{"formula": "Al(N(CH3)2)3 + CH3 → Al(CH3NCH2)(N(CH3)2)2 + CH4 (gas-phase abstraction)", "xc": "PW6B95-D3(BJ)//ωB97X-D3(BJ)", "Δ_rH(298 K) [kJ/mol]": -67.7}
{"formula": "gas-phase oxidative addition Pt(CH3)2(cod) + HBr → PtH(CH3)2(cod)Br", "case": "cod: 1,5-cyclooctadiene", "xc": "r2SCAN-D4//ωB97X-D3(BJ)", "remark": "the same calculation in ωB97M-V missed its lab check on transition metals' reaction enthalpies; the path may end in a higher isomer of the product", "Δ_rH(298 K) [kJ/mol]": -33.1}
{"formula": "the gas-phase reaction CH2CCHNH2 → CH2CCH + NH2", "xc": "PBE0-D3(BJ)", "remark": "not checked against measurements", "Δ_rH(298 K) [kJ/mol]": 326.4, "entropy change of the reaction at 298 K and 1 bar [J/(mol K)]": 157}
{"formula": "homogeneous gas reaction IrH(CO)4 + O → Ir(CO)4 + OH (abstraction by O)", "xc": "r2SCAN-D4//ωB97X-D3(BJ)", "remark": "the same calculation in ωB97M-V missed its lab check on transition metals' reaction enthalpies; strong spin-orbit coupling is left out", "Δ_rH(298 K) [kJ/mol]": -141.9}
{"formula": "the gas-phase ligand exchange RuHF4 + SiH4 → RuH2F3 + SiH3F", "xc": "ωB97M-V//ωB97X-D3(BJ)", "remark": "not checked against measurements; a species has a lower, rearranged form; a species is a high-lying doublet, not what would really form", "Δ_rH(298 K) [kJ/mol]": -38.3, "free enthalpy of reaction Δ_rG at 100 °C and 1 bar [kJ/mol]": -46.8, "free enthalpy of reaction Δ_rG at 200 °C and 1 bar [kJ/mol]": -48.9, "free enthalpy of reaction Δ_rG at 300 °C and 1 bar [kJ/mol]": -51.0, "free enthalpy of reaction Δ_rG at 400 °C and 1 bar [kJ/mol]": -52.9}
{"formula": "reaction of W(OH)2Cl3 with H2O to form W(OH)3Cl2 and HCl in the gas phase", "xc": "PW6B95-D3(BJ)//ωB97X-D3(BJ)", "remark": "the same calculation in ωB97M-V missed its lab check on transition metals' reaction enthalpies; strong spin-orbit coupling is left out", "Δ_rH(298 K) [kJ/mol]": 10.1}
{"formula": "gas-phase ligand-exchange reaction PtH2F4 + AlH3 → PtH3F3 + AlH2F", "xc": "CCSD(T)//ωB97X-D3(BJ)", "remark": "not checked against measurements; a species has a lower, rearranged form; strong spin-orbit coupling is left out", "Δ_rH(298 K) [kJ/mol]": 63.2}
{"formula": "reaction of Ga(CH3)(NH2)2 with NH3 to form Ga(NH2)3 and CH4 in the gas phase", "xc": "CCSD(T)//ωB97X-D3(BJ)", "Δ_rH(298 K) [kJ/mol]": -40.4}
{"formula": "the gas-phase insertion Ta(CH3)3Cl2 + SiF2 → Ta(SiClF2)(CH3)3Cl", "xc": "ωB97M-V//ωB97X-D3(BJ)", "remark": "this method missed its lab check on transition metals' reaction enthalpies", "Δ_rH(298 K) [kJ/mol]": -66.7, "free enthalpy of reaction Δ_rG at 100 °C and 1 bar [kJ/mol]": -2.0, "free enthalpy of reaction Δ_rG at 200 °C and 1 bar [kJ/mol]": 15.0, "free enthalpy of reaction Δ_rG at 300 °C and 1 bar [kJ/mol]": 31.6, "free enthalpy of reaction Δ_rG at 400 °C and 1 bar [kJ/mol]": 48.0}
{"formula": "gas-phase ligand-exchange reaction PtH2F4 + BH3 → PtH3F3 + BH2F", "xc": "r2SCAN-D4//ωB97X-D3(BJ)", "remark": "not checked against measurements; a species has a lower, rearranged form; strong spin-orbit coupling is left out", "Δ_rH(298 K) [kJ/mol]": 32.9}
{"formula": "gas-phase protolysis TiCpCl3 + HCOOH → Ti(HCOO)Cl3 + CpH", "xc": "r2SCAN-D4//ωB97X-D3(BJ)", "remark": "the same calculation in ωB97M-V missed its lab check on transition metals' reaction enthalpies", "Δ_rH(298 K) [kJ/mol]": 37.0}
{"formula": "the gas-phase protolysis Ta(OH)2Br3 + H2O → Ta(OH)3Br2 + HBr", "xc": "PW6B95-D3(BJ)//ωB97X-D3(BJ)", "remark": "the same calculation in ωB97M-V missed its lab check on transition metals' reaction enthalpies", "Δ_rH(298 K) [kJ/mol]": 3.9}